BaFe2TiO6 (R3) by DFT-PBEsol => V/N 11.5 Å^3/atom
rhombohedral Sn$_2$SSe (R$\bar{3}$m, no. 166) by PET-OMat-S (machine-learned potential) => V/N 26.4 Å^3/atom
hexagonal GaBNAs (P$\bar{6}$m2, no. 187), -1% strain applied along the [11$\bar{2}$0] axis by PET-OMAD-S+D3(BJ) (machine-learned potential) => V/N 15.2 Å^3/atom
cubic KCaWNbO6 (#216), at 10 GPa by DFT-PBE => V/N 12.2 Å^3/atom